RPA@r2SCAN gives NbZn3Pt4 (space group I4/mmm) an energy of mixing from NbPt and ZnPt in the P4/mmm structure of 158.5 meV/atom.